{"compound": "Cu2NiF5(001)", "space_group": "Cmcm, no. 63", "system": "outermost layer Cu, subsurface F", "method": "r²SCAN", "work function [eV]": 5.66}
{"compound": "Y6GaAl2(110)", "space_group": "Immm, no. 71", "system": "outermost layer a half layer of Ga, subsurface Y", "method": "r²SCAN", "work function [eV]": 3.40}
{"compound": "α-ThSi2-type lanthanum digermanide(103)", "system": "outermost layer Ge, subsurface LaGe", "method": "r²SCAN", "work function [eV]": 4.02}
{"compound": "Ta4SiC2", "space_group": "Cmcm", "system": "(100) surface, ending in Ta4SiC2 over Ta4SiC2", "method": "r²SCAN", "work function [eV]": 4.08}
{"compound": "Gd2Au2Sn", "space_group": "P4/mbm", "system": "(110) surface, ending in 2 Sn over Gd", "method": "r²SCAN", "work function [eV]": 4.38}
{"compound": "La5N4F(011)", "space_group": "Immm, no. 71", "system": "outermost layer F, subsurface La", "method": "r²SCAN", "work function [eV]": 1.28}
{"compound": "SrAg2Al3(10-11)", "space_group": "P6/mmm, no. 191", "system": "outermost layer a half layer of Ag, subsurface Al", "method": "r²SCAN", "work function [eV]": 4.24}
{"compound": "PrCd", "space_group": "Pm-3m", "system": "(100) surface, ending in Cd over Pr", "method": "r²SCAN", "work function [eV]": 3.93}
{"compound": "CaAs2(10-2)", "space_group": "P2_1/m, no. 11", "system": "outermost layer As, subsurface Ca, As and As", "method": "r²SCAN", "work function [eV]": 3.55}
{"compound": "Hf2Ga3(111)", "space_group": "Fdd2, no. 43", "system": "outermost layer Ga, subsurface Ga and Hf", "method": "r²SCAN", "work function [eV]": 4.55}
{"compound": "SrCu4As2", "space_group": "R-3m", "system": "(10-14) surface, ending in Cu over Cu and SrAs2", "method": "r²SCAN", "work function [eV]": 3.75}
{"compound": "Ti2VC2", "space_group": "C2/m", "system": "(010) surface, ending in Ti2VC2 over Ti2VC2", "method": "r²SCAN", "work function [eV]": 3.98}